First-principles data

Q: What does HSE06 hybrid DFT give for a complex of Al-site Hf and O-site C in alpha-Al₂O₃ [R-3c] (charge 0, spin 1/2, about C1 symmetry, nucleus: Al with 5 O at 1.87 to 2.06 Å and 1 C at 1.91 Å, 1.91 Å from the atom with the most spin)?
A: The quadrupole coupling eQVzz/h of ²⁷Al is -13.6 MHz, the field-gradient asymmetry η is 0.21, the net spin on the atom (in its Voronoi cell) is 0.005 electrons, the net s spin on the atom (in its PAW sphere) is -0.004 electrons, the net p spin on the atom (in its PAW sphere) is -0.004 electrons and the net d spin on the atom (in its PAW sphere) is 0.003 electrons.

Q: What does r2SCAN meta-GGA give for a Ga atom (bonded to 4 O; 2.47 Å from the defect) at interstitial H (charge -1; as a hydroxyl; nearest metals Ga at 2.5 Å, In at 2.5 Å, In at 2.7 Å, In at 2.7 Å and In at 2.8 Å) in amorphous indium gallium oxide with an atomic In:Ga ratio of 1:1 (remark: such values missed their lab check; a learned potential made the glass; it may ionize in a larger cell; metals trap two of the electrons, and in HSE06 such forms are almost never as stable as charge +1; includes a lasting rearrangement of the glass)?
A: The quadrupole coupling C_Q of ⁷¹Ga is -15.5 MHz and the field-gradient asymmetry η is 0.40.

Task: estimate the LAK on r2SCAN geometries result for an O atom (bonded to 3 In; 3.25 Å from the defect) at interstitial H (charge +1; as a hydroxyl; nearest metals In at 2.5 Å, Ga at 2.5 Å, Zn at 2.9 Å, In at 2.9 Å and In at 3.1 Å) in amorphous In-Ga-Zn oxide (In:Ga:Zn = 5:1:3) (remark: such values missed their lab check; a learned potential made the glass; includes a lasting rearrangement of the glass).
Answer: quadrupole coupling C_Q of ¹⁷O 4.02 MHz

Task: estimate the r2SCAN+rVV10 result for the short-circuited Pt/BaTiO₃/Pt heterostructure (tetragonal P4mm film, all layers (001)-oriented) (17 cation planes, TiO₂-terminated, fcc Pt strained to the film, abrupt single-domain model, Hf in place of all the outermost cations at the top interface, polarized toward the top interface) (remark: not checked against measurements; carriers spilled into the film in r2SCAN+rVV10, so barriers and fields reflect a pinned band edge, not the interface in the reference capacitor).
Answer: shift of the top interface's electron barrier from the stoichiometric interface's 0.92 eV

Task: estimate the TASK result for Ga on Hf's site near the interface of amorphous HfO2 on amorphous InGaZn4O7 (1.0 Å into the amorphous HfO2 from interface 1, at a site bonded to 7 O) (remark: one site in one model; the glass itself may hold the carrier; includes a wider rearrangement of the stack; involves a charge at which the stack's own anions bond to each other; not converged with the cell's size; the same calculation in HSE06 missed its lab check).
Answer: transition level above valence band of amorphous InGaZn4O7 (+1/-1) 0.45 eV

Task: estimate the HSE06 hybrid DFT result for a complex of Li at an interstitial site and Si-site Ga in α-quartz SiO₂ (minimum-energy configuration at every charge state) (remark: the supercell may bias an open shell's anisotropy; not checked against measurements).
Answer: transition level above the valence band top at a hydrostatic volume change of -1.5% (+1/0) 0.369 eV, transition level above the valence band top at a hydrostatic volume change of +1.5% (+1/0) 0.348 eV, transition level above the valence band top at -2% biaxial strain in the (001) plane (+1/0) 0.404 eV, transition level above the valence band top at +2% biaxial strain in the (001) plane (+1/0) 0.316 eV, transition level above the valence band top at -1% strain under uniaxial stress along [100] in the most favourable orientation (+1/0) 0.364 eV and transition level above the valence band top at +1% strain under uniaxial stress along [100] in the most favourable orientation (+1/0) 0.341 eV

Q: What does HSE06 hybrid DFT give for a regular Hf-O bond near the interface of orthorhombic HfO₂(100) on amorphous SiO₂ (0.6 Å into the orthorhombic HfO2 from interface 1, total charge 0, reaction: Hf-O + H2O → Hf-OH + H-O) (remark: one path at one site in one model; not checked against measurements)?
A: The energy of the initial state relative to the neutral site alone and H2O in the gas is -0.48 eV and the energy of the final state relative to the neutral site alone and H2O in the gas is -0.33 eV.

Task: estimate the r2SCAN meta-GGA result for an O atom (bonded to 3 In; 3.88 Å from the defect) at an O vacancy (charge +2; the missing O was bonded to 2 In and 2 Zn; nearest metals Zn at 2.3 Å, In at 2.4 Å, In at 2.4 Å, Zn at 2.7 Å and In at 3.8 Å) in amorphous indium zinc oxide with an atomic In:Zn ratio of 5:1 (remark: such values missed their lab check; a learned potential made the glass).
Answer: quadrupole coupling C_Q of ¹⁷O 3.17 MHz and field-gradient asymmetry η 0.54

Q: What does r2SCAN-D4/SMD//B3LYP-D4 give for cleavage of the Hf–O bond of HfF₃–OSi(OH)₃, a molecular model of hafnium silicate, by H₂O₂ in aqueous solution with retention of the O–O linkage (with 3 extra explicit water molecules and 1 M etchant, route where the new group first attaches to the metal) (remark: this method missed its lab check; B3LYP-D4 and ωB97M-V disagree, so the saddle may be misplaced; the metal has fewer neighbors than in many solids, so may react far more easily than its film; the metal may hold too few waters; ωB97M-V's barriers on metals are below measured ones; forms with a further bridge, which can be much lower, were left out)?
A: The Gibbs energy barrier at 25 °C (largest rise from the reactants or any minimum reached first) is 30.1 kJ/mol and the log10 of the Eyring rate per bond in s⁻¹ (25 °C, 1 mol/L of etchant) is 7.5.

Q: What does PBEsol on HSE06 geometries give for a complex of N at an interstitial site and Hf-site Nb in m-HfO₂ (charge +1, spin 1/2, about C1 symmetry, nucleus: Nb with 7 O at 1.98 to 2.29 Å and 1 N at 2.09 Å, part of the defect, 2.09 Å from the atom with the most spin) (remark: transition-metal guests' couplings missed their lab check; this charge is never the stable one)?
A: The isotropic ⁹³Nb hyperfine coupling a is -23.8 MHz and the axial ⁹³Nb hyperfine coupling b (A∥ = a + 2b) is 2.21 MHz.

Task: estimate the LAK on r2SCAN geometries result for a Zn atom (bonded to 4 O; 3.39 Å from the defect) at an O vacancy with one H 2.7 Å away (charge -1; as H on metal; the missing O was bonded to 1 In, 1 Ga and 1 Zn; the metals nearest to the vacant site are Zn at 1.8 Å, In at 1.8 Å, In at 2.8 Å, In at 2.9 Å and Ga at 3.1 Å) in a-InGaZnO (In:Ga:Zn = 4:2:3) (remark: such values missed their lab check; a learned potential made the glass; metals trap two of the electrons, and in HSE06 such forms are almost never as stable as charge +1).
Answer: quadrupole coupling C_Q of ⁶⁷Zn 18.4 MHz

Q: What does LAK on r2SCAN geometries give for an O atom (bonded to 1 Ga and 3 Zn at 1.82 to 2.11 Å) in amorphous InGaZnO₄ cooled from the melt at 3 K/ps (quenched structure 6, no defects) (remark: such values missed their lab check; a learned potential made the glass; the sign means little, as η is near 1)?
A: The quadrupole coupling C_Q of ¹⁷O is 2.27 MHz.